low-cristobalite SiO<sub>2</sub>(101) (single-silanol coverage: 4.9 nm⁻²), band of the umbrella of CH3 bonded to In (2 modes per cell) at the reacting site after the step O-H* + InMe3 → O-InMe2* + CH4, 1.6 nm² cell | GGA-PBEsol (remark: not checked against measurements; the product may have lower forms; rough, from few k-points) | integrated IR absorption intensity per cell, summed over both in-plane polarisations: 0.8 km/mol
short-circuited RuO<sub>2</sub>(100)/AlN(0001)/RuO<sub>2</sub>(100) capacitor with a wurtzite film and O-terminated electrodes, 8 cation planes thick, rutile RuO2 strained to fit the film, single domain | PBEsol on r2SCAN+rVV10 geometries (remark: not checked against measurements; an electrode reconstructed; an interface reacted) | out-of-plane E-field in the film (negative if depolarizing): -7.6 MV/cm
diamond cubic Si (Fd-3m), Al on Si's site next to interstitial H, in its lowest form at each charge | HSE (remark: it may have changed its form) | formation energy shift for q = 0 under +2% in-plane biaxial strain on (001), energetically preferred orientation: -211 meV
silicon carbide (F-43m, No. 216), in shear on (111) along [11-2], other stresses relaxed | GGA-PBEsol (remark: the same calculation in r2SCAN missed its lab check; another distortion may set in much earlier) | ideal shear strength (first maximum of the true stress): 26.3 GPa
CH<sub>2</sub>CH(CH<sub>2</sub>)O* dissociation to CH<sub>2</sub>CHCH<sub>2</sub>* + O* at the (211) surface of iridium | rev-vdW-DF2 | C-O bond length in the transition state (breaking bond): 2.03 Å | imaginary frequency of the transition state (magnitude, rigid slab): 383 cm⁻¹ | net Bader charge on the adsorbate in the activated complex: -0.68 e | ZPE correction to E<sub>a</sub>,fwd: -0.06 eV
amorphous InGaZnO<sub>4</sub> (a-InGaZnO<sub>4</sub>), O atom (bonded to 1 In and 2 Ga at 1.88 to 2.08 Å), defect-free, quenched sample 3 | r²SCAN (remark: such values missed their lab check; a learned potential made the glass) | ¹⁷O NMR quadrupolar coupling parameter C_Q: 3.03 MHz | quadrupole asymmetry parameter η: 0.55
wurtzite AlN alloyed with Ca and Si at 16.7% and 16.7% of the cation sites, respectively, (0001) film at +1% biaxial strain, one quasi-random Al32Ca8Si8N48 cell | r2SCAN+rVV10 | N effective coordination number: 3.3 | mean N bond length: 1.877 Å
neutral Ge atom interacting with a neutral Pt atom in vacuum, lowest electronic state found, head-on collision, by centre-of-mass energy | scalar-relativistic Hartree-Fock (remark: not checked against measurements; lacks spin-orbit coupling, which matters here) | r<sub>min</sub> at 1 eV: 1.848 Å | r<sub>min</sub> at 3 eV: 1.757 Å | r<sub>min</sub> at 10 eV: 1.594 Å | r<sub>min</sub> at 30 eV: 1.396 Å | r<sub>min</sub> at 100 eV: 1.148 Å | r<sub>min</sub> at 300 eV: 0.910 Å